Computed values

## TiSnO4 [Cmmm]
hybrid DFT (HSE06) results
calculated lowest direct bandgap: 3.47 eV
calculated Eg (with SOC): 3.47 eV
crystal density: 5.72 g/cm^3
E_hull (compound itself excluded from the hull): 34 meV atom⁻¹

## orthorhombic Sc15RhMo8O48 [Fmm2]
DFT (r2SCAN) results
crystal density: 4.59 g/cm^3
E_hull (compound itself excluded from the hull): 50 meV atom⁻¹
cohesive energy of the solid: 6.39 eV atom⁻¹